| Crystal | Symmetry | System | Method | Remark | Net spin on the atom (in its Voronoi cell) [electrons] |
|---|---|---|---|---|---|
| diamond cubic Si | Fd-3m | Au on Si's site, charge 0, spin 1/2, about C1 symmetry, nucleus: Si with 3 Si at 2.30 to 2.39 Å and 1 Au at 2.41 Å, 3.82 Å from the atom with the most spin | PBEsol on HSE06 geometries | not the lowest state that a search found; the ground state is unsure | 0.009 |